cubic HfSb [P2₁3]
functional: PET-OMat-S (machine-learned potential)
mean atomic volume: 22.3 Å3/atom

orthorhombic PtCo₂Hf₅ [Fmmm]
functional: r2SCAN+rVV10
DOS within ~0.4 eV of E_F: 0.977 states/eV per atom

orthorhombic AuCa [Cmcm], neutral point defect v_Au, gold-rich, 24 atoms/cell
functional: OFR2
remark: doubtful: it includes the strain energy of another functional's geometry
formation enthalpy: 1.56 eV

TiNb5Mo4Co2 [I4mm]
functional: SevenNet-0 (machine-learned potential)
highest Γ-point phonon frequency of the simulation cell: 213.1 cm-1
energy of mixing ΔE_mix (reference states: Ti₃Mo₂Co and Nb₃Mo₂Co, both in space group P4/mmm): -0.701 meV atom⁻¹

orthorhombic Ba₃SiCl₂ [Immm], (1 0 0) face, 4.7 Å slab
functional: r²SCAN
γ_surf: 0.47 J/m²

Sr2CaWN4 [Pmn21], neutral N vacancy (site 1 of 3), 32-atom cell, from the pure elements
functional: GGA-PBEsol
formation enthalpy: 3.21 eV

tetragonal GaRuSr [P4/nmm], (1 0 1) face, 15.1 Å slab
functional: GGA-PBEsol
calculated band gap E_g: 0.00 eV

tetragonal GaVHf [P4/nmm], (1 0 0) face, 9.2 Å slab
functional: HISS
calculated band gap E_g: 0.00 eV

tetragonal ordered Ba₀.₅Sr₀.₂₅Ca₀.₂₅ [P4mm]
functional: WC
formation energy from the elements: 0.00 eV/atom

BaCuBiTe3 [P-1], Ti substituting for Bi, 1 in 6
functional: GGA-PBEsol
substitutional energy: -0.92 eV

rhombohedral Ga₇P₆Sb [R3m], neutral point defect Sb_Ga (site 4 of 7), pure-element reservoirs, 42-atom supercell
functional: MACE-MPA-0 (machine-learned potential)
formation enthalpy: 1.80 eV

orthorhombic In₄Ir₂Y₅ [Pbam], neutral point defect In_Ir, 44-atom host supercell
functional: OFR2
DOS within ~0.4 eV of E_F: 0.550 states/eV per atom